DFT results

compound  symmetry  case  method  remark  result  measured
wurtzite AlN  P63mc  Fe replacing Al (FeAl), in its lowest form at each charge  HSE06 hybrid DFT  not checked against measurements  transition level above valence band (0/-1) 3.36 eV; pressure coefficient of the transition level's height above the valence band (0/-1) 15 meV/GPa; pressure coefficient of the transition level's depth below the conduction band (0/-1) 29 meV/GPa  AlN (P63mc): defect level above the valence band = 3 eV (for Fe, acceptor, (-/0), Al site, photoluminescence excitation spectroscopy)
bare RuAl(110)  -  Co atom (in C10H9Co2O4; bonded to 4 C and Co, and to 2 Al and 2 Ru of the surface) of reacted dicobalt hexacarbonyl tert-butylacetylene (split into C10H9Co2O4 (on Al and Ru), 2 × CO (on Ru) and H (on Ru)), coverage 1.00 per nm²  RPBE ΔSCF on r²SCAN+rVV10 geometries  its lab check passed, but had no case like this; its calibration, in a metal, may not carry over; other products may be lower; less sure for a transition metal in a compound  core-level Co 2p3/2 binding energy (from the Fermi level, calibrated to one measured line) 779.03 eV  -
TiTaN2  I41/amd  Co on N's site, an ordered alloy  r2SCAN meta-GGA  not checked against measurements  solution energy (against bulk Co and N2) 4.73 eV  -
substitutional Mg at the Cu site 1.0 Å below the Al-terminated θ-CuAl2(001) surface  -  -  rev-vdW-DF2  -  height of Mg above the clean surface's top atoms -0.45 Å; displacement of Mg from the lattice site 0.63 Å; distance from Mg to the nearest Al 2.71 Å; distance from Mg to the nearest Cu 2.86 Å; Bader charge of Mg 1.34 e; largest displacement of a host atom 1.11 Å  -
4H-CSi  -  Si interstitial (Si_i), 4H polytype, charge -2, on the Si site with 4 C at 1.88 to 1.89 Å, atom: Si with 2 C at 1.83 to 1.90 Å and 4 Si at 2.03 to 2.56 Å, part of the defect  HSE06 ΔSCF on r²SCAN geometries  such values missed their lab check; the frozen core may make Si's shifts 10 to 20% too large  core-level Si 2p binding-energy shift (relative to the mean over Si's sites in the perfect crystal) -3.22 eV  -
reaction Al(dmap)(CH3)* → Al(CH3)* + dmap* on Al/Ni-terminated NiAl(110)  -  dmap: 1-dimethylamino-2-propoxide  harmonic transition-state theory on optB88-vdW//rev-vdW-DF2  the same calculation in rev-vdW-DF2 missed its lab check on barriers; no saddle was found on the path  log10 of the forward rate constant in s⁻¹ (200 °C) 4.9; log10 of the forward rate constant in s⁻¹ (300 °C) 6.6; log10 of the forward rate constant in s⁻¹ (400 °C) 7.8; log10 of the backward rate constant in s⁻¹ (300 °C, per site at unit coverages) 12.2  -
Al(CH2CHCH2)(N(CH3)2)2 adsorbed on the mixed Al/Ir termination of IrAl(110)  -  -  rev-vdW-DF2  -  zero-point energy change on adsorption 0.08 eV; net Bader charge on the adsorbate -0.04 e; work function change on adsorption (one adsorbate per 1.79 nm²) -0.98 eV; highest harmonic wavenumber of the adsorbate 3047 cm-1  -
amorphous In2O3  -  O atom (bonded to 4 In at 2.08 to 2.40 Å), defect-free, quenched sample 4  HSE06 on r²SCAN geometries  such values missed their lab check; a learned potential made the glass  quadrupole coupling C_Q of ¹⁷O -1.40 MHz  -